When Ge-doped polar orthorhombic ZrO₂ (Pca2₁) with Ge on 6.25% of cation sites ((111) film, -1% biaxial strain, Zr₃₀Ge₂O₆₄ SQS cell, homogeneous polarization switching via the tetragonal phase) is calculated with r2SCAN+rVV10, the V‡ per cation site is 33.78 Å^3 and the theoretical electronic band gap (at the transition state) is 4.48 eV.
We ran r2SCAN+rVV10 on monoclinic P21/c Hf₀.₅Zr₀.₅O₂ with 3.12% cation-site Ba doping and 1.56% of O sites vacant for charge compensation (in-plane cell vectors of the polar phase's (001) plane scaled by -3% biaxial strain, own orientation of lowest energy, one special quasi-random Zr₁₆Hf₁₅BaO₆₃ cell) and found that its crystal volume per cation-sublattice site is 33.48 Å^3 and its mean in-plane stress (tensile positive) is -13.6 GPa.
We ran r2SCAN+rVV10 on HfO₂:Sr (Pca2₁, 3.12% cation-site substitution, 1.56% of O sites vacant for charge balance) ((001) film, ε_xx = ε_yy = -1%, single SQS cell (Hf₃₁SrO₆₃)) and found that its crystal volume per cation-sublattice site is 32.90 Å^3, its average polar anion displacement relative to the fluorite structure is 0.290 Å and its mean in-plane stress (tensile positive) is -4.8 GPa.
We ran r2SCAN+rVV10 on Gd-doped wurtzite AlN with Gd on 33.3% of cation sites ((0001) layer under equibiaxial strain of -1%, one Al₃₂Gd₁₆N₄₈ special quasi-random cell, domain-wall-free polarity inversion through the h-BN-like layered structure) (remark: 4f levels left out) and found that its V‡ per cation site is 24.93 Å^3, its axial ratio c/a of the saddle-point configuration is 1.579 and its theoretical electronic band gap (at the transition state) is 2.11 eV.
We ran r2SCAN+rVV10 on polar orthorhombic (Pca21) HfO2 with Al on 6.25% of the cation sites and compensating vacancies on 1.56% of the O sites ((001) film at -2% biaxial strain, one quasi-random Hf30Al2O63 cell, uniform polarization reversal with oxygen crossing the cation planes, through Pbcm) and found that its V‡ per cation site is 31.65 Å^3 and its theoretical electronic band gap (at the transition state) is 3.96 eV.
When In-doped wurtzite AlN with In on 8.33% of cation sites (fully relaxed, one Al₄₄In₄N₄₈ SQS, lowest unconstrained polarization switching pathway found for 48 f.u.) is calculated with r2SCAN+rVV10, the V‡ per cation site is 21.93 Å^3, the axial ratio c/a of the saddle-point configuration is 1.622 and the theoretical electronic band gap (at the transition state) is 3.70 eV.
We ran r2SCAN+rVV10 on charge-compensated Mo-doped polar orthorhombic ZrO₂ (Pca2_1) with Mo on 6.25% and vacancies on 3.12% of the cation sites (fully relaxed, one Zr₂₉Mo₂O₆₄ SQS, lowest unconstrained polarization switching pathway found for 32 f.u.) and found that its V‡ per cation site is 34.11 Å^3 and its theoretical electronic band gap (at the transition state) is 2.52 eV.
We ran r2SCAN+rVV10 on polar orthorhombic (Pca21) ZrO2 with La on 6.25% of the cation sites and Nb on 6.25% of the cation sites ((001) film at -2% biaxial strain, one quasi-random Zr28La2Nb2O64 cell) and found that its crystal volume per cation-sublattice site is 33.62 Å^3, its average polar anion displacement relative to the fluorite structure is 0.295 Å and its mean in-plane stress (tensile positive) is -9.0 GPa.
When calcium-doped ZrO₂, antipolar orthorhombic phase (Pbca), 3.12% of cation sites doped, 1.56% of oxygen sites vacant as compensation (in-plane cell vectors of the polar phase's (111) plane scaled by +3% biaxial strain, own orientation of lowest energy, one special quasi-random Zr₃₁CaO₆₃ cell) is calculated with r2SCAN+rVV10, the crystal volume per cation-sublattice site is 35.15 Å^3 and the mean in-plane stress (tensile positive) is 9.9 GPa.
When polar orthorhombic HfO₂ (S.G. 29, Pca21), 6.25% O site vacancies, uncompensated (stress-free Hf₃₂O₆₀ supercell, uniform polarization switching through the Pbcm phase, oxygen passing through the cation planes) is calculated with r2SCAN+rVV10, the V‡ per cation site is 31.51 Å^3 and the theoretical electronic band gap (at the transition state) is 1.70 eV.
We ran r2SCAN+rVV10 on monoclinic P21/c HfO₂ with 6.25% cation-site Gd doping and 1.56% of O sites vacant for charge compensation (in-plane cell vectors of the polar phase's (001) plane scaled by -3% biaxial strain, own orientation of lowest energy, one special quasi-random Hf₃₀Gd₂O₆₃ cell) and found that its crystal volume per cation-sublattice site is 33.42 Å^3 and its mean in-plane stress (tensile positive) is -14.8 GPa.
We ran r2SCAN+rVV10 on B-doped wurtzite AlN with B on 16.7% of cation sites ((0001) film, ε_xx = ε_yy = -1%, single SQS cell (Al₄₀B₈N₄₈)) and found that its crystal volume per cation-sublattice site is 18.83 Å^3, its c/a lattice parameter ratio is 1.630, its average internal cell parameter u, in units of c is 0.3791 and its mean in-plane stress (tensile positive) is -5.4 GPa.